Calculated properties

## KB2NbO6 (space group R-3)
r2SCAN+D3(BJ) results
remark: doubtful
m_e*: 1.22 m0

## RbKMgH4 (space group I4mm), at 10 GPa
r²SCAN results
remark: without LO-TO splitting
highest phonon wavenumber at q = 0 (without LO–TO splitting): 1531 1/cm

## Co3Cu (space group Immm)
GGA-PBEsol results
magnetic moment per atom: 1.2 μB/atom

## ordered BaS0.25Se0.75 (space group P4/mmm), on the lattice of Sr4SSe3
HSE results
calculated E_g^dir: 2.427 eV

## KAuBr2 (space group R-3m)
HSE results
calculated bandgap energy: 4.4 eV

## ordered Cd0.25Zn0.75Se (space group P-4m2), -0.75% biaxial strain in the (110) plane
PBEsol+U results
energy relative to the unstrained structure: 0.593 meV/atom
average in-plane normal stress (+ tensile, − compressive): -0.532 GPa

## RhPtCu4 (space group P4/mmm)
GGA-PBEsol results
E_f: 0.0 eV/atom

## Mo2CuAl (space group P4/mmm)
HSE03 results
remark: without LO-TO splitting
highest phonon wavenumber at q = 0 (without LO–TO splitting): 341 1/cm

## Cs2GeClBr5 (space group I4mm)
PET-OMAD-S+D3(BJ) (machine-learned potential) results
volume per atom: 30 A^3/atom

## NaPd2 (space group Fd-3m)
r²SCAN results
volume per atom: 18 A^3/atom

## ScZrRuZn (space group F-43m)
HSE results
remark: doubtful: it includes the strain energy of another functional's geometry
E_f: -0.5 eV/atom

## Hg3SbI3 (space group Pm)
r²SCAN results
hole effective mass (harmonic mean over directions): 0.103 m0